Simulation summary

gas-phase reaction InMe2(StBu) → InMe2 + StBu by PBE0-D3(BJ) (remark: not checked against measurements) → BDE_298 305.0 kJ/mol, ΔS(298 K, 1 bar) for the reaction 179 J/(mol K)
the gas-phase reaction MnEt(CO)5 → MnEt(CO)4 + CO by PBE0-D3(BJ) (remark: this method missed its lab check) → BDE_298 102.3 kJ/mol, ΔS(298 K, 1 bar) for the reaction 142 J/(mol K)
gas-phase reaction TeCl(NH2) → TeCl + NH2 by CCSD(T)//PBE0-D3(BJ) (remark: not checked against measurements; spin-orbit coupling is treated only roughly) → BDE_298 231.5 kJ/mol
the gas-phase reaction WO(OH)4 → WO(OH)3 + OH by ωB97M-V//PBE0-D3(BJ) (remark: not checked against measurements) → BDE_298 384.2 kJ/mol, Gibbs energy change on reaction at 298 K and 1 bar 336 kJ/mol, Gibbs energy change on reaction at 500 K and 1 bar 303 kJ/mol, Gibbs energy change on reaction at 700 K and 1 bar 271 kJ/mol
gas-phase reaction HfBr(NMe2)3 → HfBr(NMe2)2 + NMe2 by ωB97M-V//PBE0-D3(BJ) (remark: not checked against measurements) → BDE_298 405.2 kJ/mol, Gibbs energy change on reaction at 298 K and 1 bar 344 kJ/mol, Gibbs energy change on reaction at 500 K and 1 bar 301 kJ/mol, Gibbs energy change on reaction at 700 K and 1 bar 259 kJ/mol
gas-phase reaction Si(SiMe3)Cl3 → SiCl3 + SiMe3 by ωB97M-V//PBE0-D3(BJ) → BDE_298 354.7 kJ/mol, Gibbs energy change on reaction at 298 K and 1 bar 300 kJ/mol, Gibbs energy change on reaction at 500 K and 1 bar 261 kJ/mol, Gibbs energy change on reaction at 700 K and 1 bar 222 kJ/mol
gas-phase reaction MnCp(CO)2(NMe3) → MnCp(CO)2 + NMe3 by r2SCAN-D4//PBE0-D3(BJ) (remark: this method missed its lab check; a ground state's spin is unsure) → BDE_298 125.1 kJ/mol
gas-phase reaction Zn(hfac)2 → Zn(hfac) + hfac, hfac: hexafluoroacetylacetonato by r2SCAN-D4//PBE0-D3(BJ) (remark: not checked against measurements) → BDE_298 429.7 kJ/mol
gas-phase reaction CrO2(NMe2)2 → CrO2(NMe2) + NMe2 by ωB97M(2)//PBE0-D3(BJ) (remark: not checked against measurements; far from the other functionals) → BDE_298 287.2 kJ/mol
gas-phase reaction InMe3(SMe2) → InMe3 + Me2S by ωB97M-V//PBE0-D3(BJ) (remark: this method missed its lab check) → BDE_298 54.0 kJ/mol, Gibbs energy change on reaction at 298 K and 1 bar 10 kJ/mol, Gibbs energy change on reaction at 500 K and 1 bar -22 kJ/mol, Gibbs energy change on reaction at 700 K and 1 bar -52 kJ/mol
gas-phase reaction Sb(SH)3 → Sb(SH)2 + SH by CCSD(T)//PBE0-D3(BJ) (remark: not checked against measurements) → BDE_298 244.7 kJ/mol
the gas-phase reaction PtCpMe3 → PtMe3 + Cp by PBE0-D3(BJ) (remark: not checked against measurements) → BDE_298 296.9 kJ/mol, ΔS(298 K, 1 bar) for the reaction 215 J/(mol K)